{"formula": "CsCl-type BeRh", "xc": "LDA", "near-Fermi-level density of states (DOS, window half-width ≈ 0.4 eV) [states/eV per atom]": 0.601}
{"formula": "Ta2VB6", "sg": "R-3m", "xc": "PBE", "near-Fermi-level density of states (DOS, window half-width ≈ 0.4 eV) [states/eV per atom]": 0.407, "mixing enthalpy with respect to P6/mmm TaB2 and P6/mmm VB2 [meV atom⁻¹]": 10.77}
{"formula": "Rb", "sg": "Im-3m", "xc": "LDA", "near-Fermi-level density of states (DOS, window half-width ≈ 0.4 eV) [states/eV per atom]": 0.911}
{"formula": "rock-salt zirconium(IV) carbide", "xc": "LDA", "near-Fermi-level density of states (DOS, window half-width ≈ 0.4 eV) [states/eV per atom]": 0.164, "ħω_p (directional average) [eV]": 3.218, "directionally averaged resistivity–mean free path product [10⁻¹⁶ Ω m²]": 30.56}
{"formula": "rock-salt zirconium(III) nitride", "sg": "Fm-3m, cubic", "xc": "LDA", "near-Fermi-level density of states (DOS, window half-width ≈ 0.4 eV) [states/eV per atom]": 0.324}
{"formula": "CsCl-type ruthenium monosilicide", "xc": "LDA", "near-Fermi-level density of states (DOS, window half-width ≈ 0.4 eV) [states/eV per atom]": 0.149}
{"formula": "pyrite-type palladium diarsenide", "xc": "PBE", "near-Fermi-level density of states (DOS, window half-width ≈ 0.4 eV) [states/eV per atom]": 0.252}
{"formula": "γ-magnesium silver antimonide", "xc": "LDA", "near-Fermi-level density of states (DOS, window half-width ≈ 0.4 eV) [states/eV per atom]": 0.156}